Calculated properties

RPBE//rev-vdW-DF2 predicts that the reaction Ru(dmpd)2* → Ru(CH3C(CH)CHC(CH2)CH3)(dmpd)* + H* on Ru(10-15) (dmpd: 2,4-dimethylpentadienyl) (remark: this method puts whole depositions too far uphill) has a surface reaction energy ΔE, each adsorbate in its own cell of -1.54 eV.
r²SCAN+rVV10//rev-vdW-DF2 gives MoF$_{3}$(a) → MoF$_{2}$(a) + F(a) on the Mo(110) facet (remark: this method puts whole depositions too far uphill) a surface reaction energy ΔE, each adsorbate in its own cell of -0.51 eV.
HSE06-D3(BJ)//r²SCAN+rVV10 predicts that the reaction [C2H3O2]* + Ru(EtCp)(dmpd) → dmpd* + [C2H3O2]Ru(EtCp)* (Ru(EtCp)(dmpd) = (2,4-dimethylpentadienyl)(ethylcyclopentadienyl)ruthenium) at a full inhibitor layer of acetic acid (bound by AcOH + OH* → C2H3O2* + H2O; 3.4 per nm²) on a-SiO$_{2}$ (4.1 OH/nm²) (1.45 nm² of surface per supercell) (remark: not checked against measurements; one patch of a glass that a learned potential made; the slab has a lower form) has a reaction energy from the separated reactants to the adsorbed products of 0.30 eV and an overall energy change of reaction from isolated reactants to isolated products of 1.97 eV.